LaAlSeS [Pm, #6]; DFT (PBEsol); compression modulus 62 GPa
ordered MgSn0.5Si0.5N2 [I-42m, #121], pressurized to 20 GPa; DFT (r2SCAN); length of lattice vector a 4.374 Å; lattice parameter c 9.138 Å; theoretical density 4.777 g cm⁻³; mean distance to the closest neighbouring atom 1.826 Å; minimum first-shell distance around Si 1.722 Å; longest Si bond length in the first coordination shell 1.722 Å